r2SCAN predicts that MoPt2GeSi2 in Pmc21 (remark: metallic, and in good metals electrons carry most of the heat) has a Pugh's ductility index (B/G) of 2.04, a longitudinal wave velocity of 5.36 km s⁻¹, a S-wave velocity V_S of 2.92 km s⁻¹, an average sound speed v_avg of 3.26 km s⁻¹, a Debye temperature θ_D of 392 K and a minimum phonon thermal conductivity of 1.0 W/m-K.
r2SCAN predicts that chopinite Mg3(PO4)2 has a Pugh's ductility index (B/G) of 1.55, a longitudinal wave velocity of 7.53 km s⁻¹, a S-wave velocity V_S of 4.43 km s⁻¹, an average sound speed v_avg of 4.91 km s⁻¹, a Debye temperature θ_D of 658 K and a minimum phonon thermal conductivity of 1.8 W/m-K.